Simulation summary

Within HSE06@PBE, Cd3Zn3S4Se2 (#156) (-1% (0001) biaxial strain) is found to have a theoretical direct band gap of 1.485 eV.
Within LAK, TiTaAl6 (Cmmm) (remark: doubtful: it includes the strain energy of another functional's geometry) is found to have a ΔH_f of -0.4 eV per atom.
BaPbTi2O6 (#8) was studied in SevenNet-l3i5 (machine-learned potential), where its volume per atom equals 13 Å^3/atom.
calcite-type AlBO3 (#167) (-3% (0001) biaxial strain) was studied in DFT-PBEsol, where its theoretical direct band gap equals 5.892 eV.
ordered ZnS0.75Se0.25 (#156) was studied in DFT (LDA), where its theoretical energy band gap equals 1.4 eV.
Within DFT-r2SCAN, half-Heusler ErNiSb (remark: doubtful) is found to have a mean density of states in a window of roughly ±0.2 eV centred on E_F of 0.346 states/eV per atom and an electron spin polarization in an energy window around E_F of -80.60 %.
Within CHGNet 0.3.0 (machine-learned potential), CrMoO6 (#123) is found to have a volume per atom of 13 Å^3/atom.
Within DFT (LDA), CSi5N8 (#82) (remark: doubtful) is found to have a hole effective mass m_h* harmonically averaged over directions of 1.429 m0.
21R-SiC (#160) (-2% axial strain in the [1-100] direction) was studied in MACE-MPA-0 (machine-learned potential), where its strain energy per atom equals 5.358 meV per atom and its axial stress under uniaxial loading (tensile positive) equals -8.117 GPa.
CuLi2Sb (#225) was studied in DFT-r2SCAN, where its ρ_calc equals 5.227 g/cm3, its average nearest-neighbor distance equals 2.739 Å, its a-axis length equals 6.326 Å and its average Cu-site bond length (8 nearest neighbors) equals 2.739 Å.
CuZn5O6 (Cm) was studied in DFT (LDA) (remark: doubtful), where its mean density of states in a window of roughly ±0.4 eV centred on E_F equals 0.330 states/eV per atom.
Within DFT-PBE, ordered HgS0.5Se0.5 (#115) (remark: doubtful) is found to have a ΔH_f of -0.2 eV per atom.
Within DFT-PBEsol, Be2Zn3S4Se (#160) is found to have a hole effective mass m_h* harmonically averaged over directions of 0.474 m0.
ordered Sc0.25Al0.75N (#215) was studied in DFT-HSE06, where its theoretical energy band gap equals 4.4 eV.
NiCuSn2 (P-3m1) was studied in DFT-PBE (remark: doubtful: it includes the strain energy of another functional's geometry), where its ΔH_f equals -0.1 eV per atom.
Within DFT-PBE, lithium niobate-type MgTiO3 is found to have a G_H of 76.93 GPa, a Young's modulus E in the Hill approximation of 198.2 GPa, a C11 of 298.8 GPa, a C12 of 116.5 GPa and a C13 of 83.94 GPa.